First-principles data

At the r2SCAN level, MnInAlS4 (space group I-4, no. 82) shows a heat capacity per unit mass at constant volume and 298 K of 0.475 J/(g K).